DFT results

Q: What does DFT-r2SCAN give for SrAgZnAl2 in Imm2, #44?
A: The mean Bader basin volume (Sr) is 19.5 Å³, the mean Bader basin volume (Ag) is 26.0 Å³, the mean Bader basin volume (Zn) is 23.6 Å³ and the mean Bader basin volume (Al) is 19.3 Å³.

Q: What does DFT-r2SCAN give for BaNi2Ir in R-3m, #166?
A: The mean Bader basin volume (Ba) is 27.5 Å³, the mean Bader basin volume (Ni) is 14.9 Å³ and the mean Bader basin volume (Ir) is 25.6 Å³.

Task: estimate the DFT-r2SCAN result for Sc2Fe2Si2C in C2/m, #12.
Answer: mean Bader basin volume (Sc) 10.6 Å³, mean Bader basin volume (Fe) 13.3 Å³, mean Bader basin volume (Si) 17.5 Å³ and mean Bader basin volume (C) 12.5 Å³

Task: estimate the DFT-r2SCAN result for Pd2Pt3Au in C2/m, #12.
Answer: mean Bader basin volume (Pd) 14.5 Å³, mean Bader basin volume (Pt) 15.8 Å³ and mean Bader basin volume (Au) 16.5 Å³

Q: What does DFT-r2SCAN give for tricopper arsenide in Pm-3m, #221?
A: The mean Bader basin volume (Cu) is 11.4 Å³ and the mean Bader basin volume (As) is 16.7 Å³.

Q: What does DFT-r2SCAN give for ScPt3Ge2 in C2/m, #12?
A: The mean Bader basin volume (Sc) is 11.6 Å³, the mean Bader basin volume (Pt) is 20.7 Å³ and the mean Bader basin volume (Ge) is 14.1 Å³.

Task: estimate the DFT-r2SCAN result for Y2ScIrGa3Ge2 in Amm2, #38.
Answer: mean Bader basin volume (Y) 15.4 Å³, mean Bader basin volume (Sc) 11.9 Å³, mean Bader basin volume (Ir) 24.8 Å³, mean Bader basin volume (Ga) 16.7 Å³ and mean Bader basin volume (Ge) 26.1 Å³

Task: estimate the DFT-r2SCAN result for CuAu6Zn2 in P42/mnm, #136.
Answer: mean Bader basin volume (Cu) 10.9 Å³, mean Bader basin volume (Au) 18.5 Å³ and mean Bader basin volume (Zn) 11.1 Å³